Computed values

harmonic transition-state theory on optB88-vdW//rev-vdW-DF2 predicts that the carbon-depositing step CCN* → CN* + C* on the (111) face of rhodium (remark: the same calculation in rev-vdW-DF2 missed its lab check on barriers) has a log10 of the forward rate constant in s⁻¹ at 200 °C of -0.8, a log10 of the forward rate constant in s⁻¹ at 300 °C of 1.5, a log10 of the forward rate constant in s⁻¹ at 400 °C of 3.2 and a log₁₀(k_−1/s⁻¹), reverse step, per site with θ = 1 for each reacting adsorbate, T = 300 °C of 1.9. RPBE//r²SCAN+rVV10 gives the etch step (*C)3CH + H2O(g) → (*C)3C(OH) + H2(g) (H2O replacing H) on diamond(111), with one H on each top C atom (0.88 nm² cell) (remark: r2SCAN+rVV10 missed its lab check on barriers) an intrinsic barrier from the adsorbed state of 4.03 eV, an E_TS relative to the separated reactants of 4.07 eV, an E_a,rev (from the adsorbed products) of 2.89 eV and an effective barrier including desorption, defined as the largest rise from any state to a later state of 4.07 eV. r²SCAN+rVV10 gives a ferroelectric o-phase (Pca21) Hf0.5Zr0.5O2 (001) layer between two grounded W (110) contacts (8 cation planes thick, ordered alloy, bcc W strained to fit the film, abrupt single-domain model, polarization counted from cubic fluorite, with 1 O removed for each outermost cation at its top interface, polarized toward the top interface) (remark: not checked against measurements) a polarisation along the film normal at mid-thickness as a proportion of its bulk value of 81 %. HSE06-D3(BJ)//r²SCAN+rVV10 with a ωB97M-V cluster correction predicts that the etch step (*Ge)2(*GeH)GeH + HF(g) + H2O(g) → (*Ge)2GeHF + *GeH2 + H2O(g) (HF breaking the Ge-Ge dimer bond, with H2O as the proton's relay) on Ge(100)-(2×1), with one H on each dimer atom (1.28 nm² cell) (remark: not checked against measurements) has a co-adsorption energy of the two reactant molecules (negative if bound) of -0.70 eV, a reaction energy from separated reactants to separated products of -0.36 eV, a ΔE_rxn from isolated reactants to adsorbed products (before desorption) of -0.67 eV and an energy required to desorb the volatile reaction product of 0.32 eV. ωB97M-V//ωB97X-D3(BJ) gives the gas-phase electron-impact dissociative ionization TiH2F2 + e⁻ → TiH2F⁺ (rearranged) + F + 2e⁻ (remark: not checked against measurements; unsure, as CCSD(T) disagrees) an E_th (thermochemical, 0 K) of 13.48 eV. ωB97M-V//ωB97X-D3(BJ) gives the gas-phase dissociation Ti(MeCp)Br3⁻ → TiBr3⁻ + MeCp (remark: not checked against measurements; far from the other functionals) an E_diss at 0 K of 3.16 eV. scalar-relativistic MP2 predicts that a free pair of neutral lithium and indium atoms (lowest-energy state found, with respect to the isolated atoms) (remark: not checked against measurements) has an energy relative to the separated atoms at R = 0.35 Å of 862.9 eV, an energy relative to the separated atoms at R = 0.4 Å of 609.3 eV, an energy relative to the separated atoms at R = 0.45 Å of 443.8 eV, an energy relative to the separated atoms at R = 0.5 Å of 332.9 eV, an energy relative to the separated atoms at R = 0.6 Å of 200.3 eV and an energy relative to the separated atoms at R = 0.7 Å of 125.6 eV. r2SCAN predicts that a native O interstitial next to an interstitial H atom in α-quartz silicon dioxide (P3221) (M_tot = 1 μ_B at q = 0, M_tot = 0 μ_B at q = -1, metastable state at q = 0) (remark: other motions may carry the capture; one vibration describes it poorly; such barriers missed their lab check, and real ones can be far lower) has a Marcus barrier for valence-band hole capture by the -1 charge state of 0.00 eV. CCSD(T)//ωB97X-D3(BJ) predicts that the gas-phase dissociative ionization e⁻ + SnMe2(NH2) → SnMe2⁺ + NH2 + 2 e⁻ (remark: not checked against measurements) has an E_th (thermochemical, 0 K) of 9.85 eV. one-shot HSE06 on r²SCAN+rVV10 orbitals and geometries gives a free-standing (110) film of 7 cation layers cut from monoclinic (P21/c) HfO2 (bare) (remark: not checked against measurements; the k-mesh can miss a band edge) an electron affinity χ referenced to the bulk CBM on the side with the higher vacuum level of 1.25 eV and an electron affinity from the bulk CBM at the surface with the lower vacuum level of 1.19 eV. r²SCAN molecular dynamics predicts that one impact of a neutral 25 eV Ar atom on clean (110) surface of tungsten (incident along the normal, aimed at a point 0.1 Å from the middle of the widest gap between the top atoms, on a line that passes 1.57 Å from W at the top and 1.73 Å from W at the top, slab at 0 K, at the moment of the greatest force on the projectile) (remark: one trajectory, not a mean) has a force on the incident particle of 23.8 eV/Å, a distance r from the incident particle to the nearest W atom of 1.81 Å, a projectile depth d below the host's uppermost atom (d < 0 above it) of -0.75 Å and a projectile's kinetic energy of 8.80 eV. r²SCAN+rVV10 predicts that CHF3 adsorbed on Si(100)-(2×1), with one H on each dimer atom (coverage 0.85 per nm², intact) (remark: not checked against measurements) has an E_ads (negative for stable adsorption) of -0.20 eV. rev-vdW-DF2 predicts that F adatom on Si-terminated Mo3Si(110) (remark: this method missed its lab check) has an adsorption energy (negative values indicate binding) of -5.09 eV and an E_f (vs. HF(g), H2(g)) of -1.20 eV. CCSD(T)//PBE0-D3(BJ) predicts that the gas-phase reaction WCl3 → WCl2 + Cl (remark: a ground state's spin is unsure) has a ΔH_298K of reaction of 420.5 kJ/mol. optB88-vdW//rev-vdW-DF2 predicts that OH on (111)-oriented iridium with a preadsorbed MeCp density of 1.9 × 10¹⁴ cm⁻² (1.61 nm² of surface per periodic cell) (remark: the same calculation in rev-vdW-DF2 missed its lab check on clean surfaces; the clean surface's cell may differ in width) has a change in adsorption energy relative to the clean surface (positive = weaker binding) of -0.12 eV. PBE0-D3(BJ)//ωB97X-D3(BJ) predicts that the gas-phase ion-pair formation e⁻ + GeHMe → GeMe⁺ + H⁻ + e⁻ (remark: not checked against measurements) has an E_th (thermochemical, 0 K) of 9.22 eV.